Calculated properties

- Hf2ZrTiO8 (space group I-4): PW91 (remark: doubtful: it includes the strain energy of another functional's geometry) mixing enthalpy with respect to I-42m Zr3TiO8 and I-42m Hf3TiO8 0.260 meV/atom
- HfZr2TiO8 (space group I-42m): DFT (PBE) (remark: doubtful: it includes the strain energy of another functional's geometry) mixing enthalpy with respect to I-42m Zr3TiO8 and I-42m Hf3TiO8 -1.272 meV/atom